With LAK on r2SCAN geometries, we obtain for an O atom (bonded to 1 Ga and 2 Zn; 2.80 Å from the defect) at an O vacancy (charge 0; the missing O was bonded to 2 Ga and 1 Zn; nearest metals Ga at 1.5 Å, Ga at 1.6 Å, Zn at 3.3 Å, Ga at 3.3 Å and Ga at 3.5 Å) in amorphous gallium zinc oxide with an atomic Ga:Zn ratio of 2:1 (remark: such values missed their lab check; a learned potential made the glass) a quadrupole coupling C_Q of ¹⁷O of 4.44 MHz.
With LAK on r2SCAN geometries, we obtain for an O atom (bonded to 3 Ga; 3.76 Å from the defect) at interstitial H (charge +1; as a hydroxyl; nearest metals Ga at 2.5 Å, Ga at 2.6 Å, Ga at 3.1 Å, Ga at 3.4 Å and Ga at 3.5 Å) in amorphous gallium zinc oxide with an atomic Ga:Zn ratio of 5:1 (remark: such values missed their lab check; a learned potential made the glass) a quadrupole coupling C_Q of ¹⁷O of 5.28 MHz.
With HSE06 on r2SCAN geometries, we obtain for an O atom (bonded to 1 In and 2 Ga at 1.85 to 2.22 Å) in amorphous indium gallium oxide with an atomic In:Ga ratio of 1:5 (quenched, defect-free, sample ID 8) (remark: such values missed their lab check; a learned potential made the glass) a quadrupole coupling C_Q of ¹⁷O of -5.51 MHz.
With HSE06 on r2SCAN geometries, we obtain for an O atom (bonded to 4 In; 3.25 Å from the defect) at an O vacancy (charge 0; the missing O was bonded to 4 In; nearest metals In at 1.9 Å, In at 1.9 Å, In at 2.3 Å, In at 2.4 Å and In at 3.8 Å) in amorphous In-Zn oxide (In:Zn = 5:1) (remark: such values missed their lab check; a learned potential made the glass; it may ionize in a larger cell) a quadrupole coupling C_Q of ¹⁷O of 2.63 MHz.
Calculations on an O atom (bonded to 1 In and 2 Ga; 3.38 Å from the defect) at interstitial H (charge +1; as a hydroxyl; nearest metals Ga at 2.4 Å, In at 2.6 Å, Ga at 3.1 Å, Ga at 3.2 Å and In at 3.2 Å) in amorphous indium gallium oxide with an atomic In:Ga ratio of 1:2 with DFT-r2SCAN (remark: such values missed their lab check; a learned potential made the glass; includes a lasting rearrangement of the glass) yield a quadrupole coupling C_Q of ¹⁷O of 5.46 MHz and a field-gradient asymmetry η of 0.65.
Calculations on an O atom (bonded to 1 In and 2 Ga; 2.54 Å from the defect) at an O vacancy (charge +2; the missing O was bonded to 1 In, 2 Ga and 1 Zn; nearest metals In at 2.1 Å, Zn at 2.3 Å, Ga at 2.4 Å, Ga at 2.4 Å and In at 2.8 Å) in amorphous multicomponent oxide with In, Ga and Zn cations in a mole ratio of 1:3:2 with DFT-r2SCAN (remark: such values missed their lab check; a learned potential made the glass) yield a quadrupole coupling C_Q of ¹⁷O of 4.10 MHz and a field-gradient asymmetry η of 0.11.
With LAK on r2SCAN geometries, we obtain for an O atom (neighbours Ga at 1.96 Å (which has 4 O), In at 2.22 Å (5 O), In at 2.27 Å (5 O), In at 2.30 Å (6 O); 2.42 Å from the defect) at an O vacancy (charge +2; the missing O was bonded to 4 In; nearest metals In at 2.2 Å, In at 2.4 Å, In at 2.6 Å, Ga at 2.7 Å and In at 2.8 Å) in amorphous In-Ga-Zn oxide (In:Ga:Zn = 2:3:1) (remark: such values missed their lab check; a learned potential made the glass) a quadrupole coupling C_Q of ¹⁷O of 3.06 MHz and a field-gradient asymmetry η of 0.62.
Calculations on an O atom (bonded to 4 Ga; 3.18 Å from the defect) at an O vacancy (charge +2; the missing O was bonded to 1 In and 2 Ga; nearest metals In at 2.4 Å, Ga at 2.9 Å, In at 3.3 Å, Ga at 3.4 Å and Ga at 3.5 Å) in amorphous In-Ga oxide (In:Ga = 1:1) with DFT-r2SCAN (remark: such values missed their lab check; a learned potential made the glass; includes a lasting rearrangement of the glass) yield a quadrupole coupling C_Q of ¹⁷O of -3.81 MHz and a field-gradient asymmetry η of 0.25.
Calculations on an O atom (bonded to 1 In and 2 Ga; 3.04 Å from the defect) at an O vacancy with one H 2.3 Å away (charge -1; as H on metal; the missing O was bonded to 3 In and 1 Ga; the metals nearest to the vacant site are In at 1.9 Å, In at 1.9 Å, Ga at 2.1 Å, In at 2.6 Å and Ga at 3.6 Å) in amorphous InGaZnO4 with DFT-r2SCAN (remark: such values missed their lab check; a learned potential made the glass; it may ionize in a larger cell; metals trap two of the electrons, and in HSE06 such forms are almost never as stable as charge +1) yield a quadrupole coupling C_Q of ¹⁷O of 5.88 MHz and a field-gradient asymmetry η of 0.75.
With HSE06 on r2SCAN geometries, we obtain for an O atom (bonded to 2 In and 3 Zn; to 2 In and 4 Zn without the defect; 2.59 Å from the defect) at interstitial H (charge +1; as a hydroxyl; nearest metals Zn at 2.2 Å, In at 2.5 Å, Zn at 2.5 Å, In at 2.5 Å and In at 2.6 Å) in amorphous multicomponent oxide with In, Ga and Zn cations in a mole ratio of 5:1:6 (remark: such values missed their lab check; a learned potential made the glass) a quadrupole coupling C_Q of ¹⁷O of 3.08 MHz.
With HSE06 on r2SCAN geometries, we obtain for an O atom (bonded to 1 In and 3 Zn; 3.19 Å from the defect) at interstitial H (charge -1; as a hydroxyl; nearest metals In at 2.4 Å, In at 2.6 Å, Zn at 2.7 Å, Zn at 2.7 Å and In at 2.8 Å) in amorphous indium zinc oxide with an atomic In:Zn ratio of 2:1 (remark: such values missed their lab check; a learned potential made the glass; it may ionize in a larger cell; metals trap two of the electrons, and in HSE06 such forms are almost never as stable as charge +1) a quadrupole coupling C_Q of ¹⁷O of 1.43 MHz.
Calculations on an O atom (bonded to 3 Ga; 3.88 Å from the defect) at an O vacancy holding two H (charge 0; as two H on metals; the missing O was bonded to 1 In, 1 Ga and 1 Zn; nearest metals Ga at 1.8 Å, Zn at 1.9 Å, In at 2.2 Å, Ga at 3.2 Å and Ga at 3.5 Å) in amorphous multicomponent oxide with In, Ga and Zn cations in a mole ratio of 3:2:1 with HSE06 on r2SCAN geometries (remark: such values missed their lab check; a learned potential made the glass) yield a quadrupole coupling C_Q of ¹⁷O of 6.27 MHz.
Calculations on an O atom (bonded to 2 Ga and 1 Zn; 2.28 Å from the defect) at an O vacancy (charge +2; the missing O was bonded to 1 Ga and 2 Zn; nearest metals Zn at 1.9 Å, Ga at 2.4 Å, Zn at 2.4 Å, Ga at 2.7 Å and Zn at 2.8 Å) in amorphous Ga-Zn oxide (Ga:Zn = 1:1) with HSE06 on r2SCAN geometries (remark: such values missed their lab check; a learned potential made the glass) yield a quadrupole coupling C_Q of ¹⁷O of -5.36 MHz.
Calculations on an O atom (bonded to 3 Ga; 2.79 Å from the defect) at an O vacancy holding one H (charge +1; as H on metal; the missing O was bonded to 1 In, 1 Ga and 1 Zn; nearest metals Ga at 1.9 Å, In at 2.2 Å, Zn at 2.2 Å, Ga at 3.4 Å and Ga at 3.6 Å) in amorphous multicomponent oxide with In, Ga and Zn cations in a mole ratio of 1:4:1 with DFT-r2SCAN (remark: such values missed their lab check; a learned potential made the glass) yield a quadrupole coupling C_Q of ¹⁷O of 5.27 MHz and a field-gradient asymmetry η of 0.19.
Calculations on an O atom (bonded to 3 In and 1 Zn; 3.86 Å from the defect) at an O vacancy with one H 2.3 Å away (charge -1; as H on metal; the missing O was bonded to 1 In and 3 Zn; the metals nearest to the vacant site are In at 1.9 Å, Zn at 2.0 Å, Zn at 2.2 Å, Zn at 2.2 Å and In at 3.0 Å) in amorphous indium zinc oxide with an atomic In:Zn ratio of 1:1 with DFT-r2SCAN (remark: such values missed their lab check; a learned potential made the glass; it may ionize in a larger cell; metals trap two of the electrons, and in HSE06 such forms are almost never as stable as charge +1) yield a quadrupole coupling C_Q of ¹⁷O of -3.17 MHz and a field-gradient asymmetry η of 0.71.
Calculations on an O atom (bonded to 1 Ga and 3 Zn; 3.50 Å from the defect) at an O vacancy (charge 0; the missing O was bonded to 4 Zn; nearest metals Zn at 1.4 Å, Zn at 1.4 Å, Zn at 1.7 Å, Zn at 3.1 Å and Zn at 3.4 Å) in amorphous gallium zinc oxide with an atomic Ga:Zn ratio of 1:2 with DFT-r2SCAN (remark: such values missed their lab check; a learned potential made the glass) yield a quadrupole coupling C_Q of ¹⁷O of -3.26 MHz and a field-gradient asymmetry η of 0.74.
Calculations on an O atom (bonded to 3 Ga; 3.68 Å from the defect) at an O vacancy (charge +2; the missing O was bonded to 3 Ga; nearest metals Ga at 1.6 Å, Ga at 2.1 Å, Ga at 2.2 Å, Ga at 3.1 Å and Ga at 3.3 Å) in amorphous Ga2O3 with LAK on r2SCAN geometries (remark: such values missed their lab check; a learned potential made the glass; includes a lasting rearrangement of the glass) yield a quadrupole coupling C_Q of ¹⁷O of 5.91 MHz.
With HSE06 on r2SCAN geometries, we obtain for an O atom (bonded to 4 In; 3.92 Å from the defect) at an O vacancy (charge +2; the missing O was bonded to 2 In and 1 Zn; nearest metals Zn at 2.1 Å, In at 2.4 Å, In at 2.8 Å, Zn at 3.1 Å and Zn at 3.1 Å) in amorphous multicomponent oxide with In, Ga and Zn cations in a mole ratio of 2:1:3 (remark: such values missed their lab check; a learned potential made the glass; includes a lasting rearrangement of the glass) a quadrupole coupling C_Q of ¹⁷O of -1.57 MHz.
Calculations on an O atom (bonded to 3 In; to 4 In without the defect; 3.64 Å from the defect) at an O vacancy holding two H (charge 0; as two H on metals; the missing O was bonded to 2 In and 1 Ga; nearest metals In at 1.8 Å, Ga at 2.0 Å, In at 2.9 Å, Zn at 3.1 Å and In at 3.3 Å) in amorphous multicomponent oxide with In, Ga and Zn cations in a mole ratio of 3:1:1 with DFT-r2SCAN (remark: such values missed their lab check; a learned potential made the glass; includes a lasting rearrangement of the glass) yield a quadrupole coupling C_Q of ¹⁷O of 3.42 MHz and a field-gradient asymmetry η of 0.12.
Calculations on an O atom (bonded to 2 In and 2 Zn; 3.94 Å from the defect) at interstitial H (charge -1; as a hydroxyl; nearest metals Zn at 2.3 Å, Zn at 2.4 Å, In at 2.4 Å, Zn at 2.5 Å and Ga at 3.3 Å) in amorphous multicomponent oxide with In, Ga and Zn cations in a mole ratio of 2:1:2 with DFT-r2SCAN (remark: such values missed their lab check; a learned potential made the glass; it may ionize in a larger cell; metals trap two of the electrons, and in HSE06 such forms are almost never as stable as charge +1) yield a quadrupole coupling C_Q of ¹⁷O of 2.14 MHz and a field-gradient asymmetry η of 0.83.
With LAK on r2SCAN geometries, we obtain for an O atom (bonded to 2 In and 1 Ga; 3.38 Å from the defect) at an O vacancy (charge +2; the missing O was bonded to 2 In and 1 Zn; nearest metals Zn at 1.9 Å, In at 1.9 Å, In at 2.3 Å, In at 3.1 Å and In at 3.2 Å) in amorphous In-Ga-Zn oxide (In:Ga:Zn = 4:1:1) (remark: such values missed their lab check; a learned potential made the glass) a quadrupole coupling C_Q of ¹⁷O of 5.05 MHz.
Calculations on an O atom (bonded to 3 In and 1 Ga; 2.90 Å from the defect) at interstitial H (charge -1; as a hydroxyl; nearest metals In at 2.6 Å, In at 2.8 Å, In at 2.8 Å, In at 2.8 Å and Ga at 2.8 Å) in amorphous indium gallium oxide with an atomic In:Ga ratio of 2:1 with HSE06 on r2SCAN geometries (remark: such values missed their lab check; a learned potential made the glass; metals trap two of the electrons, and in HSE06 such forms are almost never as stable as charge +1; includes a lasting rearrangement of the glass) yield a quadrupole coupling C_Q of ¹⁷O of 2.22 MHz.
Calculations on an O atom (bonded to 2 In and 2 Zn; 3.97 Å from the defect) at interstitial H (charge +1; as a hydroxyl; nearest metals Zn at 2.3 Å, Zn at 2.4 Å, Zn at 2.8 Å, Zn at 2.8 Å and Zn at 2.8 Å) in amorphous indium zinc oxide with an atomic In:Zn ratio of 1:5 with HSE06 on r2SCAN geometries (remark: such values missed their lab check; a learned potential made the glass) yield a quadrupole coupling C_Q of ¹⁷O of -2.39 MHz.
Calculations on an O atom (bonded to 2 Ga and 2 Zn at 1.88 to 2.18 Å) in amorphous gallium zinc oxide with an atomic Ga:Zn ratio of 1:5 (quenched, defect-free, sample ID 4) with HSE06 on r2SCAN geometries (remark: such values missed their lab check; a learned potential made the glass; the sign means little, as η is near 1) yield a quadrupole coupling C_Q of ¹⁷O of -2.62 MHz.
Calculations on an O atom (bonded to 1 In and 2 Zn at 1.88 to 2.10 Å) in amorphous In-Zn oxide (In:Zn = 1:2) (defect-free, quenched sample 4) with DFT-r2SCAN (remark: such values missed their lab check; a learned potential made the glass) yield a quadrupole coupling C_Q of ¹⁷O of 2.93 MHz and a field-gradient asymmetry η of 0.25.
Calculations on an O atom (bonded to 2 In, 1 Ga and 1 Zn; 3.24 Å from the defect) at interstitial H (charge -1; as a hydroxyl; nearest metals In at 2.5 Å, In at 2.6 Å, In at 2.7 Å, In at 2.7 Å and In at 3.0 Å) in amorphous multicomponent oxide with In, Ga and Zn cations in a mole ratio of 10:1:1 with DFT-r2SCAN (remark: such values missed their lab check; a learned potential made the glass; it may ionize in a larger cell; metals trap two of the electrons, and in HSE06 such forms are almost never as stable as charge +1; includes a lasting rearrangement of the glass) yield a quadrupole coupling C_Q of ¹⁷O of -0.99 MHz and a field-gradient asymmetry η of 0.76.